Simulation summary

Crystal & System & Functional & Remark & Result \\
\hline
otherwise hydrogen-covered silicon (001)-(2×1) surface & reaction Si2H6(g) → SiH3* + SiH3* (dissociative adsorption) at neighbouring atoms of two dimers in one row (bare Ge and bare Ge), 2.36 nm² surface cell & rev-vdW-DF2//r2SCAN+rVV10 & not checked against measurements & energy of adsorption before reaction, with negative values for bound states -0.46 eV; overall reaction energy, from the separated reactants to the product -2.30 eV \\
vapor-phase Co(SiH$_3$)(CO)$_3$ splitting into neutral Co(CO)$_3$ and SiH$_3$ fragments & - & r2SCAN-D4//ωB97X-D3(BJ) & not checked against measurements; the double hybrid and the other functionals disagree & bond dissociation energy D_0 2.31 eV \\
reaction Ni(acac)2* + H* → Ni(acac)* + Hacac* on Si-terminated NiSi2(111) & Hacac: acetylacetone (enol), acac: acetylacetonate & rev-vdW-DF2 & this method missed its lab check; the path may rise further; only an estimate, as no saddle converged & activation barrier with respect to the separately adsorbed reactants 0.92 eV \\
substitutional N on the O site in amorphous In-Ga-O (In:Ga = 1:5) & on a threefold-coordinated O site with Ga neighbors at 1.85, 1.90 and 1.91 Å in the pristine host & DD-PBE0 & a learned potential made the glass; not checked against measurements, and a related check on crystals missed; a single hole may be bound too weakly; one site in one model & effective correlation energy U_eff -0.51 eV \\